Simulation summary

We ran DFT-HSE06 on potassium hexachloroniobate(V) (KNbCl6) (P-4n2) and found that its calculated least direct gap is 3.31 eV.
When manganese(III) chloride (MnCl3) (R-3c) is calculated with r2SCAN+rVV10, the density is 3.17 g/cm³, the energy above competing phases is 71 meV/atom and the cohesive energy is 3.19 eV/atom.